PBE gives the neutral Li interstitial (Li_i) in hexagonal CaIn2As2 (P6_3/mmc) (30 atoms per supercell) a calculated energy of the lowest unoccupied state relative to the highest occupied state of 0.000 eV.
HSEsol gives As replacing Te (As_Te) in hexagonal InTe (P6_3/mmc) (1/16 substitution) a calculated energy of the lowest unoccupied state relative to the highest occupied state of 0.000 eV.
r2SCAN predicts that Co replacing Cu (Co_Cu) (site 1 of 2) in kesterite-type Cu2ZnGeTe4 (25% Co doping, +0.8% biaxial strain in the (001) plane) (remark: doubtful: the moment doesn't fit the electron count, so bands are partly filled on this k-mesh) has a calculated energy of the lowest unoccupied state relative to the highest occupied state of 0.000 eV.
PBEsol predicts that P substituting for S in Ni3Pb2S2 (R-3m) (12.5% P) has a calculated energy of the lowest unoccupied state relative to the highest occupied state of 0.000 eV.